Simulation summary

Formula	Space group	Case	Theory	Remark	Result
trigonal Pt3TeSe5	P31m	+1.5% uniaxial deformation along [11-20]	DFT (LDA)	-	D(E) averaged from about 0.2 eV below to about 0.2 eV above E_F 0.295 states/eV per atom
tetragonal GaBSb2	P-4m2	pressure: 4 GPa	DFT-r2SCAN	-	calculated E_gap 0.0 eV
tetragonal SiWO5	I4mm	pressure: 10 GPa	DFT-PBE	-	calculated E_g^dir 1.902 eV
monoclinic HfTiSi2O8	Pm	-2% biaxial strain parallel to (001)	DFT-PBE	-	volume 10 Å^3/atom
Mn3Fe3GaGe	P4mm	-	MACE-MPA-0 (machine-learned potential)	-	bulk modulus B_0 108 GPa
monoclinic LuScSi2O7	C2	+1.6% biaxial strain parallel to (010)	PW91	doubtful	harmonic mean of the directional hole effective masses 2.235 mₑ
cubic Cd3Sb2	Pn-3m	-	PET-OMat-S (machine-learned potential)	-	volume 32 Å^3/atom
CoIrCl6	-	sheet, +2.25% biaxial strain in its plane	DFT (LDA)	-	E_strain 7.259 meV/atom; mean in-plane 2D stress (positive = tensile) 1.440 N/m